First-principles data

Compound	Symmetry	System	Theory	Remark	Result
YAG (Y3Al5O12)	Ia-3d	point defect As(Y)	DFT-HSE06	-	nearest-neighbour As–O distance, charge state +2 1.87 angstrom; As dopant offset from the lattice site at q = +2 0.64 angstrom; nearest-neighbour As–O distance, charge state 0 1.91 angstrom; As dopant offset from the lattice site at q = 0 0.55 angstrom
water attack facilitated by NH3(aq) on the SiN_x model cluster Si(NH2)3-NH2 with rupture of the Si–N bond	-	3 further explicit waters, etchant at 1 mol/L, associative path	LC-ωPBE-D3(BJ)/SMD//B3LYP-D4	this method missed its lab check; the change with temperature is unreliable; ωB97M-V's Si-N barriers are far below those from measured etch rates	log10 of the Eyring rate constant per bond (s⁻¹) at 80 °C and 1 M etchant 1.2
H at the Σ17 (410)[001] symmetric tilt grain boundary in fcc Cu	-	one solute atom per 0.79 nm²	DFT-PBEsol	the same calculation in r2SCAN missed its lab check	E_seg,min (from a bulk Cu interstitial site, negative if bound) -0.26 eV
As in place of one Ni atom 3.8 Å below the Si-terminated NiSi2(111) surface	-	-	BEEF-vdW on rescaled rev-vdW-DF2 geometries	the same calculation in rev-vdW-DF2 missed its lab check on pure metals	substitution energy ΔE_sub (As source: AsH3 gas minus 3/2 H2, Ni sink: bulk ferromagnetic Ni) 3.39 eV